Relaxed structures from a DFT study of these cases:
- an O vacancy with added F near the interface of amorphous HfO2 on amorphous Al2O3
- an O vacancy near the interface of amorphous HfO2 on amorphous Al2O3

They can include metastable forms and reference structures, such as a clean host or a free molecule. Learned potentials proposed many of the starting structures, and made any amorphous part.

A periodic cell (Al52FHf40O158, charge -3), relaxed in r2SCAN:
251
Lattice="11 0 0 0 11 0 0 0 23.3476" pbc="T T T"
Al 7.798 5.713 -0.001
O 0.778 4.522 0.132
Hf 0.053 6.57 0.199
Hf 4.709 2.298 0.459
O 9.719 3.067 0.539
O 3.783 5.434 0.47
O 7.26 7.309 0.496
Hf 1.39 9.433 0.467
O 2.54 0.201 0.656
Hf 8.214 1.849 0.842
Hf 4.383 9.949 0.994
O 1.754 7.436 1.137
Hf 8.116 8.974 1.095
O 10.166 8.272 1.163
O 4.486 7.801 1.25
O 8.676 0.01 1.468
O 7.469 5.03 1.614
O 1.029 1.944 1.72
O 6.364 9.842 1.748
Hf 5.267 5.86 1.912
O 5.082 3.817 1.961
O 10.188 5.662 2.025
O 4.481 1.331 2.107
Hf 0.113 3.783 2.157
O 1.099 9.69 2.518
O 7.136 1.806 2.658
Hf 2.476 0.738 2.844
Hf 2.864 8.208 2.882
O 3.737 10.129 2.899
O 1.704 4.429 2.985
Hf 10.746 8.198 3.17
O 8.47 9.029 3.161
Hf 8.431 5.266 3.346
O 3.861 6.367 3.263
Hf 7.34 10.876 3.328
O 9.566 3.5 3.549
O 6.571 6.507 3.548
Hf 5.292 2.725 3.687
O 1.26 7.07 3.724
O 3.483 1.926 4.207
O 9.435 6.94 4.227
O 7.092 3.969 4.314
O 8.951 0.511 4.463
O 1.264 0.847 4.461
Hf 2.532 5.338 4.542
O 4.481 4.345 4.629
Hf 7.502 7.981 4.74
O 6.36 9.775 4.715
O 3.154 8.7 4.859
Hf 8.382 2.469 5.009
O 10.828 9.095 4.984
O 6.425 1.573 5.151
Hf 10.759 0.059 5.463
O 1.79 3.586 5.529
Hf 5.673 5.704 5.605
O 7.746 6.048 5.76
O 5.931 7.733 6.027
Hf 4.548 9.259 5.991
O 4.117 0.251 6.123
Hf 2.583 1.707 6.089
O 10.213 2.006 6.147
O 1.319 6.1 6.128
O 3.826 6.411 6.132
O 10.081 5.131 6.235
Hf 10.493 7.222 6.163
O 8.648 8.667 6.196
O 1.382 0.058 6.861
O 4.304 2.739 6.933
O 8.083 3.182 6.877
Hf 5.629 1.225 7.137
Hf 0.731 4.249 7.129
O 0.903 8.22 7.377
O 9.889 10.604 7.434
O 7.717 0.807 7.486
F 2.979 4.684 7.508
O 6.135 5.029 7.478
Hf 8.379 5.1 7.469
Hf 2.574 6.927 7.649
Hf 7.873 9.82 7.571
O 5.836 10.148 7.736
O 1.559 2.462 7.869
O 9.462 6.999 7.884
O 3.614 8.736 7.867
Hf 9.42 1.793 8.043
O 10.055 3.779 8.417
Hf 0.642 9.95 8.367
Hf 4.717 4.046 8.551
O 1.134 5.656 8.623
O 3.816 0.838 8.736
O 5.917 2.395 8.875
O 4.012 5.977 9.307
O 10.97 0.841 9.386
O 8.357 9.269 9.381
Hf 4.249 9.97 9.415
O 8.355 5.462 9.533
Hf 2.163 1.685 9.642
O 3.107 3.547 9.814
O 2.087 10.363 9.795
Hf 9.434 7.35 9.876
O 8.812 2.174 9.983
O 5.739 8.463 10.031
O 10.973 8.698 9.958
O 2.264 7.403 10.157
Hf 2.077 5.289 10.34
O 5.84 10.98 10.43
Hf 9.535 4.041 10.491
O 0.707 3.79 10.58
Hf 5.532 1.94 10.82
O 5.572 4.02 10.771
Hf 4.427 7.199 10.899
O 10.496 6.058 11.049
Hf 7.199 9.609 11.05
Hf 10.145 0.84 11.275
O 3.677 1.498 11.286
O 3.658 9.073 11.315
Hf 1.525 8.945 11.396
O 8.326 7.861 11.484
O 1.23 1.451 11.62
O 8.223 0.262 11.78
O 8.204 4.451 12.042
Al 6.467 4.784 12.027
O 6.074 6.519 12.043
O 10.096 2.678 12.132
O 3.175 5.921 12.069
O 10.919 10.126 12.131
Al 0.801 3.175 12.239
Al 2.694 1.22 12.743
O 6.427 2.072 12.664
Al 10.709 6.289 12.794
O 1.079 7.461 12.896
Al 7.434 7.335 12.963
O 6.807 9.099 13.005
O 0.575 4.769 13.125
O 2.085 10.45 13.214
Al 8.084 1.337 13.307
O 2.19 2.918 13.366
O 9.023 6.354 13.579
Al 2.695 6.613 13.649
O 4.186 0.663 13.692
O 9.763 0.715 13.731
O 6.54 4.603 13.832
Al 8.325 4.54 13.94
Al 0.287 10.666 13.873
O 3.511 8.194 14.017
Al 5.591 1.56 14.168
O 8.586 2.811 14.302
Al 3.54 10.013 14.253
O 6.983 0.488 14.518
O 4.335 5.878 14.536
Al 1.492 4.063 14.677
O 6.724 7.293 14.743
Al 6.819 9.726 14.661
O 0.841 1.185 14.882
Al 10.178 2.098 14.916
Al 4.879 7.54 15.032
Al 5.373 4.625 15.125
O 1.911 5.809 15.08
O 10.805 9.623 15.222
O 10.811 3.772 15.348
O 5.165 9.505 15.29
O 5.209 2.825 15.364
O 8.215 9.17 15.601
O 8.4 5.186 15.78
O 3.013 10.746 15.781
Al 8.201 7.274 15.854
Al 2.177 1.305 16.033
O 2.383 3.168 15.985
O 9.977 7.051 16.188
O 9.642 1.196 16.341
Al 10.216 5.143 16.419
Al 9.318 10.397 16.352
Al 0.043 8.431 16.502
O 4.338 7.402 16.706
Al 2.219 6.208 16.811
O 5.864 4.881 16.871
Al 4.359 10.265 16.974
Al 5.493 2.392 17.122
O 1.615 7.885 17.127
O 5.249 0.732 17.224
Al 7.645 4.612 17.323
O 0.691 5.452 17.341
O 7.234 2.812 17.36
O 7.392 7.181 17.476
Al 8.509 1.63 17.584
O 10.345 9.675 17.641
O 8.009 10.952 17.608
O 2.489 1.517 17.736
Al 2.543 3.352 17.777
Al 5.656 7.639 17.819
O 9.556 4.295 17.889
O 3.196 5.163 17.866
O 5.586 9.359 18.053
O 2.985 10.036 18.181
O 4.408 3.157 18.38
Al 4.911 4.977 18.437
Al 2.152 8.617 18.655
Al 6.955 10.203 18.764
O 1.171 3.508 18.941
Al 0.158 5.023 19.029
O 9.16 2.018 19.14
O 7.642 5.105 19.054
Al 2.736 0.477 19.239
O 5.368 6.569 19.151
Al 8.064 6.945 19.245
Al 10.739 10.345 19.251
O 9.799 6.772 19.39
O 7.789 8.842 19.528
O 0.911 0.596 19.556
Al 8.836 3.811 19.582
O 0.714 8.935 19.641
O 1.188 6.228 19.883
O 3.133 7.884 19.873
O 6.781 0.414 20.112
Al 1.047 2.275 20.213
O 5.386 4.424 20.23
O 2.798 1.973 20.26
Al 4.024 3.192 20.376
Al 0.033 7.485 20.392
O 9.545 10.781 20.438
O 10.283 4.227 20.525
O 3.853 10.631 20.485
Al 8.34 1.254 20.572
Al 2.748 6.29 20.737
O 7.875 3.02 20.86
Al 5.788 6.068 20.959
O 7.33 6.963 20.957
O 3.015 4.507 21.08
Al 4.052 8.86 21.086
Al 5.327 0.291 21.275
Al 7.351 8.696 21.254
O 5.135 2.224 21.366
O 5.742 9.36 21.463
Al 6.427 3.463 21.651
O 4.382 6.937 21.662
O 0.514 2.42 21.908
O 10.95 7.959 22.071
Al 9.692 10.655 22.207
O 8.601 1.042 22.334
O 1.973 6.341 22.348
Al 10.401 3.862 22.363
O 6.449 5.081 22.371
O 8.472 9.37 22.443
O 3.126 8.92 22.637
O 9.439 5.46 22.72
Al 2.52 4.559 22.869
O 0.249 10.99 22.941
O 5.112 0.397 23.034
O 2.85 2.798 23.206
Al 1.368 1.512 23.337
O 6.649 2.707 23.303
Al 3.333 7.142 23.317

A periodic cell (Al52FHf40O158, charge -2, net moment 1 μB), relaxed in r2SCAN:
251
Lattice="11 0 0 0 11 0 0 0 23.3476" pbc="T T T"
Al 7.795 5.721 0.02
O 0.774 4.524 0.129
Hf 0.063 6.567 0.193
Hf 1.308 9.447 0.422
Hf 4.716 2.346 0.465
O 9.707 3.082 0.538
O 3.79 5.442 0.472
O 2.498 0.179 0.621
O 7.192 7.287 0.578
Hf 8.205 1.849 0.836
Hf 4.439 9.977 0.947
O 1.756 7.471 1.128
O 10.162 8.294 1.138
Hf 8.107 8.968 1.093
O 4.446 7.842 1.257
O 8.656 0 1.465
O 7.501 5.019 1.635
O 1.024 1.95 1.71
O 6.347 9.858 1.723
Hf 5.307 5.875 1.888
O 5.094 3.835 1.981
O 10.247 5.725 2.041
O 4.451 1.33 2.08
Hf 0.111 3.802 2.154
O 1.107 9.657 2.476
O 7.11 1.792 2.637
Hf 2.452 0.751 2.821
O 3.688 10.101 2.789
Hf 2.882 8.169 2.939
O 1.711 4.419 2.985
Hf 10.744 8.129 3.142
O 8.454 9.009 3.144
O 3.872 6.359 3.243
Hf 7.345 10.879 3.339
Hf 8.412 5.252 3.395
O 9.57 3.508 3.549
O 6.554 6.499 3.558
Hf 5.296 2.715 3.696
O 1.297 7.059 3.728
O 3.488 1.901 4.199
O 9.441 6.928 4.23
O 7.088 3.942 4.321
O 8.959 0.495 4.45
O 1.264 0.822 4.445
Hf 2.55 5.292 4.558
O 4.482 4.337 4.653
Hf 7.511 7.975 4.742
O 6.345 9.745 4.688
O 3.187 8.716 4.832
O 10.847 9.069 4.933
Hf 8.396 2.449 5.019
O 6.441 1.538 5.131
Hf 10.769 0.026 5.46
O 1.798 3.558 5.522
Hf 5.677 5.704 5.622
O 7.757 6.014 5.727
Hf 4.572 9.227 6.032
O 4.135 0.219 6.113
Hf 2.598 1.677 6.096
O 10.215 1.981 6.138
O 1.335 6.078 6.123
O 3.841 6.463 6.116
O 5.986 7.734 6.084
O 10.09 5.125 6.231
Hf 10.507 7.214 6.166
O 8.677 8.671 6.171
O 1.39 0.033 6.847
O 4.315 2.713 6.925
O 8.085 3.165 6.874
Hf 5.638 1.203 7.143
Hf 0.738 4.23 7.125
O 0.913 8.205 7.371
O 9.903 10.582 7.43
O 7.729 0.783 7.479
F 3.021 4.687 7.468
O 6.144 5.021 7.476
Hf 8.392 5.084 7.468
Hf 7.885 9.796 7.57
Hf 2.581 6.911 7.665
O 5.846 10.129 7.729
O 1.57 2.446 7.858
O 9.456 6.997 7.874
O 3.614 8.729 7.877
Hf 9.431 1.773 8.046
O 10.06 3.765 8.405
Hf 0.652 9.936 8.374
Hf 4.725 4.031 8.557
O 1.153 5.626 8.612
O 3.814 0.819 8.717
O 5.921 2.377 8.875
O 4.019 5.965 9.301
O 10.977 0.829 9.38
O 8.364 9.261 9.383
Hf 4.248 9.962 9.432
O 8.365 5.451 9.524
Hf 2.17 1.675 9.642
O 3.105 3.545 9.796
O 2.092 10.357 9.8
Hf 9.433 7.339 9.876
O 8.817 2.163 9.976
O 5.743 8.458 10.031
O 10.976 8.688 9.953
O 2.265 7.392 10.135
Hf 2.078 5.281 10.347
O 5.843 10.971 10.426
Hf 9.539 4.029 10.493
O 0.71 3.779 10.577
Hf 5.551 1.93 10.828
O 5.577 4.011 10.763
Hf 4.438 7.185 10.896
O 10.503 6.049 11.042
Hf 7.205 9.602 11.054
Hf 10.151 0.829 11.278
O 3.687 1.497 11.273
O 3.657 9.055 11.316
Hf 1.526 8.931 11.399
O 8.33 7.852 11.483
O 1.239 1.444 11.615
O 8.225 0.258 11.78
O 8.207 4.442 12.038
Al 6.47 4.772 12.028
O 6.08 6.508 12.04
O 10.1 2.669 12.127
O 3.179 5.921 12.065
O 10.927 10.119 12.131
Al 0.807 3.165 12.239
Al 2.706 1.216 12.738
O 6.438 2.076 12.668
Al 10.711 6.28 12.791
O 1.082 7.454 12.887
Al 7.436 7.327 12.965
O 6.811 9.092 13.005
O 0.582 4.762 13.119
O 2.091 10.451 13.22
Al 8.094 1.336 13.311
O 2.198 2.913 13.365
O 9.027 6.343 13.576
Al 2.702 6.612 13.65
O 4.203 0.658 13.677
O 9.771 0.715 13.729
O 6.543 4.596 13.834
Al 8.329 4.538 13.945
Al 0.295 10.668 13.876
O 3.512 8.195 14.021
Al 5.6 1.56 14.169
O 8.595 2.811 14.303
Al 3.548 10.017 14.256
O 6.989 0.487 14.52
O 4.338 5.874 14.531
Al 1.496 4.069 14.675
O 6.725 7.29 14.745
Al 6.819 9.724 14.661
O 0.844 1.191 14.886
Al 10.185 2.103 14.919
Al 4.878 7.537 15.032
Al 5.373 4.621 15.127
O 1.912 5.816 15.079
O 10.805 9.627 15.223
O 5.166 9.507 15.297
O 5.212 2.816 15.375
O 10.814 3.78 15.353
O 8.212 9.172 15.607
O 8.402 5.188 15.788
O 3.032 10.775 15.781
Al 8.197 7.28 15.862
Al 2.179 1.323 16.035
O 2.389 3.183 15.986
O 9.972 7.057 16.195
O 9.647 1.203 16.343
Al 9.316 10.403 16.349
Al 10.222 5.154 16.423
Al 0.04 8.436 16.503
O 4.324 7.386 16.705
Al 2.233 6.224 16.809
O 5.857 4.884 16.876
Al 4.355 10.284 16.98
Al 5.499 2.399 17.138
O 1.614 7.898 17.13
O 5.266 0.735 17.28
Al 7.64 4.633 17.329
O 0.7 5.469 17.345
O 7.24 2.829 17.368
O 7.378 7.18 17.48
Al 8.512 1.641 17.581
O 10.337 9.68 17.64
O 8.007 10.966 17.605
O 2.488 1.534 17.74
Al 2.538 3.37 17.779
Al 5.641 7.639 17.818
O 9.568 4.327 17.91
O 3.192 5.173 17.881
O 5.56 9.357 18.047
O 2.976 10.054 18.185
O 4.409 3.167 18.398
Al 4.909 4.986 18.443
Al 2.143 8.635 18.655
Al 6.919 10.233 18.736
O 1.169 3.522 18.948
Al 0.157 5.033 19.028
O 9.155 2.033 19.142
O 7.636 5.12 19.064
Al 2.724 0.493 19.239
O 5.353 6.579 19.162
Al 10.725 10.361 19.242
Al 8.044 6.965 19.254
O 9.775 6.821 19.432
O 7.732 8.861 19.518
O 0.896 0.612 19.556
Al 8.834 3.827 19.586
O 0.71 8.962 19.645
O 1.166 6.245 19.898
O 3.114 7.901 19.887
O 6.758 0.425 20.111
Al 1.037 2.286 20.212
O 5.387 4.437 20.248
O 2.789 1.982 20.272
Al 4.019 3.201 20.372
Al 0.031 7.521 20.407
O 9.518 10.783 20.426
O 10.28 4.238 20.538
O 3.838 10.644 20.498
Al 8.321 1.267 20.563
Al 2.734 6.299 20.732
O 7.874 3.035 20.868
Al 5.774 6.085 20.971
O 7.309 6.985 20.975
O 3.011 4.519 21.081
Al 4.029 8.88 21.095
Al 7.311 8.721 21.236
Al 5.314 0.32 21.272
O 5.125 2.243 21.379
O 5.711 9.382 21.518
Al 6.423 3.487 21.648
O 4.367 6.958 21.675
O 0.504 2.415 21.913
O 0.013 8.024 22.096
Al 9.643 10.644 22.188
O 8.563 1.033 22.33
Al 10.393 3.866 22.361
O 6.44 5.1 22.393
O 1.966 6.34 22.355
O 8.449 9.342 22.438
O 9.44 5.495 22.731
O 3.11 8.939 22.668
Al 2.521 4.564 22.866
O 0.193 10.975 22.937
O 5.127 0.435 23.04
O 2.846 2.805 23.211
Al 1.364 1.525 23.324
O 6.655 2.732 23.304
Al 3.324 7.144 23.315

A periodic cell (Al52FHf40O158, charge -1), relaxed in r2SCAN:
251
Lattice="11 0 0 0 11 0 0 0 23.3476" pbc="T T T"
Al 3.288 7.146 0.049
O 0.743 4.497 0.152
Hf 0.025 6.528 0.29
Hf 1.167 9.482 0.336
Hf 4.699 2.259 0.426
O 2.396 0.144 0.518
O 9.662 3.058 0.514
O 3.737 5.44 0.535
O 7.065 7.246 0.603
Hf 8.156 1.804 0.78
Hf 4.469 9.97 0.996
Hf 8.005 8.94 1.087
O 1.701 7.586 1.212
O 9.967 8.163 1.176
O 4.399 7.819 1.342
O 8.598 10.946 1.42
O 7.46 4.964 1.579
O 0.972 1.923 1.657
O 6.277 9.833 1.787
O 5.04 3.726 1.919
Hf 5.335 5.813 1.868
O 4.365 1.106 1.995
O 10.165 5.579 2.018
Hf 0.03 3.725 2.166
O 0.789 9.872 2.318
O 6.964 1.709 2.468
Hf 2.313 0.714 2.742
O 3.351 9.896 2.664
O 1.631 4.4 3.012
Hf 2.791 7.979 3.143
Hf 10.513 8.441 3.165
O 8.375 9.044 3.178
Hf 8.418 5.247 3.338
O 3.799 6.272 3.295
Hf 7.294 10.905 3.402
O 6.557 6.414 3.471
Hf 5.287 2.586 3.607
O 9.543 3.447 3.572
O 1.012 7.281 3.822
O 3.43 1.844 4.107
O 7.086 3.876 4.233
O 9.367 6.979 4.159
O 8.964 0.543 4.413
O 1.203 0.783 4.391
O 4.528 4.228 4.538
Hf 2.656 4.989 4.561
O 6.207 9.642 4.608
Hf 7.411 7.886 4.74
O 6.471 1.353 4.921
O 3.191 8.481 5.019
Hf 8.363 2.467 5.078
O 10.657 9.149 5.062
Hf 10.712 0.115 5.488
O 1.795 3.45 5.536
Hf 5.832 5.393 5.711
O 7.803 5.933 5.65
O 5.679 7.44 5.833
O 1.625 6.063 6.05
Hf 10.841 7.181 6.006
Hf 4.672 9.251 6.007
O 4.121 0.221 6.051
Hf 2.548 1.583 6.074
O 10.296 2.039 6.13
O 10.258 5.201 6.138
O 8.297 8.729 6.256
F 5.99 3.324 6.424
O 3.983 5.467 6.794
O 1.394 10.986 6.811
O 8.346 3.328 6.869
Hf 5.53 1.311 7.148
O 3.944 2.652 7.083
Hf 0.73 4.169 7.087
O 7.734 0.982 7.348
O 1.081 8.191 7.345
O 9.899 10.66 7.439
Hf 8.546 5.244 7.495
Hf 7.912 9.975 7.635
O 6.466 5.284 7.731
Hf 2.73 6.92 7.742
O 5.877 10.211 7.668
O 9.674 7.072 7.778
O 1.456 2.397 7.879
O 3.818 8.66 7.882
Hf 9.47 1.883 8.053
O 10.152 3.881 8.447
Hf 4.835 4.162 8.385
Hf 0.661 9.934 8.369
O 1.508 5.418 8.467
O 3.898 0.786 8.734
O 5.92 2.453 8.84
O 4.128 5.943 9.334
O 0.003 0.798 9.394
O 8.434 9.309 9.407
Hf 4.33 9.949 9.446
Hf 2.231 1.702 9.622
O 3.238 3.558 9.641
O 8.499 5.562 9.553
O 2.148 10.337 9.743
Hf 9.476 7.386 9.841
O 0.053 8.69 9.928
O 8.879 2.239 9.963
O 2.305 7.345 9.992
O 5.833 8.48 10.038
Hf 2.236 5.243 10.34
O 5.904 0.003 10.419
Hf 9.629 4.095 10.524
O 0.845 3.782 10.575
Hf 5.561 2.003 10.786
O 5.63 4.046 10.812
Hf 4.572 7.171 10.901
O 10.593 6.082 11.009
Hf 7.276 9.642 11.078
Hf 10.213 0.848 11.279
O 3.713 1.555 11.267
O 3.691 9.002 11.28
Hf 1.568 8.916 11.364
O 8.426 7.899 11.499
O 1.296 1.448 11.601
O 8.284 0.297 11.764
O 8.282 4.473 12.049
O 3.247 5.956 12.042
O 10.178 2.707 12.113
Al 6.544 4.781 12.058
O 6.176 6.529 12.05
O 10.991 10.121 12.107
Al 0.882 3.175 12.242
O 6.477 2.08 12.642
Al 2.752 1.218 12.734
Al 10.773 6.296 12.766
O 1.149 7.464 12.854
Al 7.528 7.356 12.973
O 6.869 9.111 13.014
O 0.649 4.781 13.112
O 2.136 10.456 13.215
Al 8.129 1.351 13.299
O 2.25 2.916 13.378
O 9.098 6.356 13.577
Al 2.751 6.619 13.643
O 4.251 0.647 13.655
O 9.82 0.729 13.701
O 6.599 4.593 13.852
Al 0.337 10.669 13.865
Al 8.389 4.554 13.965
O 3.558 8.201 14.008
Al 5.637 1.568 14.139
O 8.641 2.818 14.289
Al 3.589 10.022 14.258
O 7.027 0.5 14.515
O 4.379 5.868 14.495
Al 1.529 4.091 14.683
O 6.764 7.295 14.742
Al 6.843 9.739 14.67
O 0.873 1.198 14.883
Al 10.223 2.111 14.91
Al 4.915 7.532 15.021
Al 5.396 4.608 15.117
O 1.954 5.839 15.085
O 10.832 9.63 15.212
O 5.191 9.506 15.303
O 5.233 2.8 15.37
O 10.842 3.802 15.354
O 8.231 9.179 15.618
O 8.43 5.194 15.796
O 3.067 10.799 15.779
Al 8.211 7.296 15.882
Al 2.196 1.338 16.035
O 2.412 3.195 15.992
O 9.982 7.071 16.216
O 9.662 1.208 16.329
Al 9.338 10.41 16.343
Al 10.249 5.176 16.436
Al 0.061 8.444 16.5
O 4.308 7.345 16.683
Al 2.28 6.253 16.819
O 5.849 4.88 16.874
Al 4.344 10.297 16.997
Al 5.508 2.391 17.141
O 1.625 7.915 17.156
O 5.299 0.72 17.335
Al 7.633 4.655 17.322
O 7.252 2.841 17.358
O 0.725 5.502 17.362
O 7.361 7.161 17.479
Al 8.519 1.645 17.559
O 10.351 9.682 17.632
O 8.017 10.969 17.601
O 2.473 1.539 17.747
Al 2.536 3.38 17.783
Al 5.616 7.617 17.812
O 9.589 4.371 17.939
O 3.19 5.172 17.91
O 5.522 9.333 18.028
O 2.956 10.06 18.201
O 4.404 3.155 18.398
Al 4.902 4.972 18.45
Al 2.112 8.65 18.693
Al 6.87 10.248 18.687
O 1.161 3.536 18.949
Al 0.152 5.042 19.035
O 9.148 2.038 19.129
O 7.614 5.119 19.062
Al 2.677 0.497 19.248
O 5.322 6.577 19.172
Al 10.687 10.358 19.239
Al 8.007 6.965 19.265
O 9.727 6.873 19.518
O 7.652 8.855 19.494
O 0.846 0.62 19.551
Al 8.816 3.829 19.579
O 0.675 8.973 19.69
O 3.054 7.903 19.946
O 1.11 6.243 19.981
O 6.696 0.419 20.08
Al 0.984 2.295 20.194
O 2.739 1.986 20.28
O 5.337 4.431 20.259
Al 3.963 3.205 20.388
O 9.439 10.756 20.388
Al 8.26 1.265 20.513
O 10.256 4.22 20.549
Al 10.999 7.545 20.484
O 3.757 10.633 20.544
O 7.816 3.026 20.826
Al 2.683 6.301 20.8
Al 5.716 6.087 20.982
O 7.26 6.974 20.99
O 2.972 4.523 21.133
Al 5.271 0.293 21.247
Al 7.24 8.711 21.201
Al 3.966 8.874 21.15
O 5.059 2.226 21.399
O 5.653 9.363 21.509
Al 6.375 3.479 21.626
O 4.314 6.956 21.723
O 0.472 2.406 21.905
Al 9.521 10.61 22.141
O 0.054 8.084 22.198
O 8.466 1.003 22.279
Al 10.369 3.867 22.361
O 6.39 5.087 22.389
O 1.925 6.348 22.444
O 8.367 9.293 22.433
O 9.427 5.532 22.728
O 3.094 8.944 22.785
Al 2.496 4.552 22.913
O 0.067 10.94 22.869
O 5.144 0.361 23.025
O 2.828 2.783 23.225
Al 1.343 1.541 23.271
O 6.617 2.71 23.259
Al 7.754 5.723 23.334
